DFT-HSE06 run on Sn_Ga + H near the interface of amorphous HfO2 on amorphous InGaZnO4, distance from interface 1 into the amorphous InGaZnO4: 1.2 Å (remark: one site in one model; this method missed its lab check) finished: 119Sn isotropic hyperfine interaction at the main spin-bearing atom, charge state +1 = -12435.2 MHz